compound; space group; case; functional; result
brucite MgH2O2; No. 164; 2D form, number of layers: 2; r²SCAN+D3(BJ); ionisation energy 4.67 eV
CdSiN2 (11-20); No. 160; 9.4 Å thick film; GGA-PBEsol; ionisation energy 5.08 eV
zinc-blende cadmium selenide (110); No. 216; 10.9 Å thick film; r²SCAN; "mean distance to the closest neighbouring atom 2.617 Å; film thickness t from the outermost nuclear positions 9.043 Å; shortest interatomic distance d_min 2.588 Å"
tin; No. 194; phosphorus substitutional (site 1 of 2), with 3.12% phosphorus; AM05; average DOS within approximately ±0.4 eV of the Fermi level 0.139 states/eV per atom